Formula & Case & Functional & Length of the new W-H bond in the product [Å] \\
\hline
TiN(111) with the next layer's N sites all occupied by O, H on one in three O, and the product of WF6 reacting at O-H* to give O-WF5* and HF & reaction WF5* + H2 → WHF4* + HF, 0.93 nm² surface unit cell & r2SCAN+rVV10 & 1.69 \\